Simulation summary

We ran PBEsol+DMFT on Mo2VSe4Te2 (space group P3m1) and found that its maximum dynamically screened moment of a d shell in the paramagnetic state is 0.846 μB, its max. d-shell μ$_{inst}$ is 2.054 μB and its QP mass enhancement is 1.599.

When Cu$_{7}$W (space group Fm-3m, No. 225) (using the WRh$_{7}$ cell parameters) is calculated with PBEsol+SOC (remark: doubtful), the magnetization M is 0.00 μ_B/atom.

We ran DFT (PBEsol) on Sn$_{2}$GeTeSe$_{3}$ (space group P1, No. 1) (ordered, space group P1, 42% unlike pairs) and found that its calculated band gap is 0.00 eV.

We ran HSE06 hybrid DFT on AlPd$_{6}$Hf (space group Cmmm, No. 65) (chemically ordered, P4/mmm) and found that its calculated band gap is 0.00 eV.

We ran DFT (PBEsol) on Ca$_{4}$Sb$_{2}$S (space group I-42d, No. 122) ((001) plane strained biaxially by -0.5%) and found that its atomic volume is 27.2 Å^3/atom.

When Sn$_{2}$TaS$_{2}$Se$_{4}$ (space group C2/m, No. 12) (under +2.25% shear between [010] and [100]) is calculated with r2SCAN+D3(BJ), the mean nearest-neighbour (NN) spacing is 2.575 Å, the shortest S–neighbor distance in the first coordination shell is 2.553 Å and the distance from sulfur to the furthest atom in its first coordination sphere is 2.610 Å.

We ran DFT-LDA on CoTi$_{3}$Zr$_{3}$SeS (space group P-6, No. 174) and found that its enthalpy of formation is -0.95 eV per atom.

When Nb6GaSn (space group Pm-3) is calculated with r2SCAN meta-GGA, the enthalpy of formation is -0.21 eV per atom.

When AgPt$_{6}$Zr (space group P4/mmm, No. 123) ((001) plane strained biaxially by +2.4%) is calculated with MS-PBEl, the atomic volume is 15.9 Å^3/atom.

We ran DFT-LDA on AuCl$_{3}$ (space group P2$_{1}$/c, No. 14) (remark: doubtful) and found that its directionally averaged hole effective mass (harmonic mean) is 2.412 m₀.

We ran DFT (PBEsol) on Zn2GeVAs4 (space group I-42m) (on the lattice of Zn2GeSiAs4) and found that its magnetization M is 0.12 μ_B/atom.

We ran vdW-DF-C09 on NiCoPt (space group P3m1, No. 156) and found that its magnetization M is 0.92 μ_B/atom.

We ran DFT (PBEsol) on LiYbCd (space group P-6m2) (-1.5% uniaxial strain along [11-20]) and found that its average DOS within approximately ±0.2 eV of the Fermi level is 0.726 states/eV per atom, its ΔE vs. the undeformed cell is 0.840 meV/atom and its axial stress under uniaxial loading (tensile positive) is -0.625 GPa.

We ran r2SCAN meta-GGA on ordered Mg$_{0.25}$Cd$_{0.75}$Po (space group P-43m, No. 215) and found that its calculated lowest direct band-gap energy E$_{dir}$ is 0.363 eV.

We ran EAM (force field) on Au$_{6}$Pd (space group R-3m, No. 166) and found that its atomic volume is 16.9 Å^3/atom.

We ran HSE06 hybrid DFT on SnZnSSe (space group P6$_{3}$mc, No. 186) ((0001) plane strained biaxially by -0.5%) and found that its calculated band gap is 1.26 eV.

We ran vdW-DF2 on HgSn$_{2}$Pb$_{3}$S$_{6}$ (space group C2/m, No. 12) and found that its enthalpy of formation is -0.56 eV per atom.

When LaCrO4 (space group I41/a) is calculated with r2SCAN meta-GGA, the atomic volume is 13.4 Å^3/atom.

We ran LAK on a 2D slab of ScSb$_{3}$Se$_{4}$Te$_{2}$ (+3% in-plane uniaxial strain perpendicular to the shortest lattice vector, other dimensions fixed) (remark: doubtful) and found that its E$_{vac}$ − E$_{CBM}$ is 4.63 eV.

We ran r2SCAN meta-GGA on CoTa$_{2}$B$_{2}$ (space group Immm, No. 71) and found that its density ρ is 13.43 g/cm^3, its mean nearest-neighbour (NN) spacing is 2.148 Å, its lattice parameter along the a axis is 3.234 Å, its b is 4.662 Å, its c-axis lattice parameter is 7.257 Å and its mean Ta-site bond distance (CN = 15) is 2.680 Å.

We ran HSE06+D3 on SbN$_{9}$ (space group R-3, No. 148) and found that its calculated lowest direct band-gap energy E$_{dir}$ is 3.934 eV and its median optical excitation energy is 7.105 eV.

We ran PBEsol+SOC on full-Heusler GaCo$_{2}$Zr (space group Fm-3m, No. 225) ((001) plane strained biaxially by -2%) and found that its average DOS within approximately ±0.2 eV of the Fermi level is 0.617 states/eV per atom, its max. atomic spin moment m$_{s}$ is 0.500 μB and its magnitude of the largest atomic orbital magnetic moment is 0.010 μB.

We ran rev-vdW-DF2 on Tl$_{2}$TeS$_{4}$ (space group C2/m, No. 12) and found that its Hill shear modulus is 10.11 GPa, its Young's modulus (Voigt–Reuss–Hill average) is 25.95 GPa and its ν$_{H}$ is 0.284.

We ran DFT (PBEsol) on AlCu$_{2}$W (space group P4/mmm, No. 123) and found that its average DOS within approximately ±0.2 eV of the Fermi level is 0.251 states/eV per atom, its avg. Fermi velocity v$_{F}$ is 6.837 10⁵ m/s, its Hill shear modulus is 87.23 GPa, its Young's modulus (Voigt–Reuss–Hill average) is 227.1 GPa, its second-order elastic constant C$_{11}$ is 311.8 GPa and its second-order elastic constant C$_{12}$ is 129.5 GPa.